Computed values

When Sb(TeO3)Br (space group P3m1) is calculated with r2SCAN, static, by perturbation theory, the static powder d<sub>eff</sub> is 9.99 pm/V and the largest static nonlinear optical coefficient d for parallel polarisations is 14.50 pm/V.
We ran HSE on monoclinic ZrBrCl<sub>4</sub> (space group C2) and found that its calculated direct band gap is 3.00 eV.
We ran r2SCAN+rVV10 on trigonal AgHg<sub>2</sub>SbF<sub>6</sub> (space group P-31m) and found that its lowest principal plasma energy is 0.10 eV, its solar absorptance α<sub>s</sub> (flat surface) is 50 %, its quasi-static Q<sub>LSPR</sub> (−ε<sub>1</sub>/ε<sub>2</sub>) at 633 nm is 1.20 and its power reflection coefficient at 633 nm is 50 %.
When monoclinic RhPdP<sub>3</sub>Se (space group Pc) is calculated with r²SCAN, the volume per atom is 16 Å^3/atom.
We ran r2SCAN, averaged at 300 K on tetragonal CaWO<sub>4</sub> (space group I4<sub>1</sub>/a) and found that its ⟨m<sub>h</sub>*⟩ is 3.20 m0.
When Ta3Ru4Rh2B6 (space group P1) is calculated with r²SCAN, the formation energy is -0.6 eV/atom.
We ran r2SCAN+rVV10 on tetragonal Lu<sub>5</sub>Zn<sub>2</sub>N<sub>5</sub> (space group I4/mmm) and found that its formation energy is -1.7 eV/atom.
We ran r²SCAN on trigonal SmBiO<sub>2</sub>S (space group P3m1) (remark: 4f moments left out) and found that its net magnetic moment μ is 0.0 μB per atom.